DFT results

crystal; symmetry; system; theory; density of states within about 0.2 eV of the Fermi level [states/eV per atom]
Pt3Zn3Sn2; Pmm2; +2% biaxial strain in the (010) plane, other dimensions held; DFT-PBE; 0.360
cubic gallium; I-43d; -; revPBE+D3(BJ); 0.398